DFT results

Crystal  Symmetry  Case  measured  Method  Remark  Result
Cu2WO4  I41/amd  -  -  r2SCAN+U  -  enthalpy of formation -1.39 eV atom⁻¹
Fe$_{7}$Ru$_{2}$Si$_{9}$  P$\bar{3}$m1  (11$\bar{2}$0) facet, non-spin-polarized  -  r²SCAN  -  work function Φ 4.96 eV
boron phosphide  P6$_{3}$mc  -  BP (F-43m): bulk modulus 173 GPa  r2SCAN+rVV10  -  incompressibility 172 GPa
AgCu$_{2}$Sc$_{3}$Se$_{6}$  P2/m  -  -  HSE  -  calculated smallest valence-to-conduction band separation at the same k-point 1.52 eV
wurtzite AlP  P63mc  -  AlP (F-43m): smallest direct gap 3.62 eV  HSE  -  calculated smallest valence-to-conduction band separation at the same k-point 3.22 eV
Mg$_{2}$CdGa  I4/mcm  -  -  r²SCAN  -  mass per unit volume 4.67 g/cc; energy of cohesion 1.89 eV atom⁻¹; density of states at the Fermi energy 0.339 per eV per atom
Ag2GaAl3  P-3m1  -  -  r²SCAN  -  mass per unit volume 6.13 g/cc; energy of cohesion 3.21 eV atom⁻¹; density of states at the Fermi energy 0.338 per eV per atom
AlGe$_{8}$Sb  Imm2  (0 1 0) facet  -  r2SCAN+rVV10  may be polar  surface energy γ 1.00 J/m2